Simulation summary

When pyrochlore gadolinium titanate is calculated with DFT-HSE06, the V/N is 11.9 Å^3/atom.
When Ti19S20 (Cm) is calculated with DFT-r2SCAN, the V/N is 15.2 Å^3/atom.
When BeNiTa (P4/nmm) is calculated with DFT-r2SCAN, the V/N is 12.2 Å^3/atom.
We ran DFT-r2SCAN on V2MnCo2Si (I41/amd) and found that its V/N is 12.1 Å^3/atom.
When SmMnSi2 (Cmcm) is calculated with DFT-r2SCAN, the V/N is 17.9 Å^3/atom.
When H2LiP3 (P6122) is calculated with DFT-r2SCAN, the V/N is 17.6 Å^3/atom.
We ran DFT-r2SCAN on CsRbHf4Zr4N10 (Pm) and found that its V/N is 13.7 Å^3/atom.
When PdIn11W12O48 (Cm) is calculated with r2SCAN+U, the V/N is 12.1 Å^3/atom.